Calculated properties

## an O vacancy near the interface of orthorhombic HfO2(100) on amorphous SiO2, 3.3 Å into the amorphous SiO2 from interface 2, at a site bonded to 2 Si
HISS results
remark: one site in one model; a metastable level in HSE06; the same calculation in HSE06 missed its lab check
transition level above valence band of orthorhombic HfO2 (+2/+1): 2.86 eV
transition level above valence band of orthorhombic HfO2 (+1/0): 1.44 eV